crystal; space group; system; method; remark; result
β-phase Si₃N₄ (0001) surface functionalized with fluorine at 6.0 atoms/nm² and NH at 6.0 groups/nm²; -; "etch step (*N)2SiF2 + COF2(g) → (*N)SiF3 + *N(COF) (COF2 breaking the Si-N back bond; once the site has reacted with 1 HF; the site also has a dative bond to *NH2), A_cell = 1.50 nm²"; rev-vdW-DF2//r²SCAN+rVV10; not checked against measurements; "adsorption energy of the pre-reaction complex (negative if exothermic) -0.22 eV; ΔE (separated reactants → product) 0.35 eV"
hydroxylated α-Al2O3(0001), with 5.1 terminal OH and 5.1 bridging OH per nm²; -; C atom (bonded to H and 2 C) of intact adsorbed acetylacetone (enol), coverage 0.73 per nm²; HSE06 ΔSCF on r²SCAN+rVV10 geometries; "not checked against measurements; a bond of the surface opens"; C 1s BE shift (ref. C bound to H and 2 C in Hacac vapor) 0.82 eV
trinickel silicide (Ni₃Si); Pm3̄m; vacancy-assisted lanthanum migration, occupying the Ni lattice site, associated with a missing Ni atom; optB86b-vdW on r²SCAN geometries; "the same calculation in r2SCAN missed its lab check; an upper bound"; extrinsic diffusion activation energy (fixed vacancy concentration) 0.24 eV
solution equilibrium [TiO(C₂H₃O₂)(OH)₃(H₂O)]^2- + C₂H₄O₂ <=> [TiO(C₂H₃O₂)₂(OH)₂]^2- + 2 H₂O with water as the solvent; -; ligand, in any protonation state: acetate; ωB97M-V/SMD//B3LYP-D4 with 12 explicit outer waters; not checked against measurements, and ωB97M-V/SMD's mean absolute error on binding constants is 2.5 log units; "log Keq at 25 °C 4.5; standard reaction Gibbs energy at 25 °C -25.9 kJ/mol"